DFT results

[DD-PBE0 on HSE06 geometries] aluminum nitride, Ca(Al)-Ge(Al), charge +1, spin 1/2, about C1 symmetry, nucleus: N with 4 Al at 1.86 to 1.91 Å, 2.78 Å from the atom with the most spin: ¹⁴N isotropic hyperfine coupling constant = 3.94 MHz, dipolar hyperfine coupling T of ¹⁴N (A∥ = A_iso + 2T) = 3.20 MHz, ¹⁴N quadrupole coupling constant e²qQ/h = -0.10 MHz, atomic spin population (Voronoi partitioning) = 0.055 electrons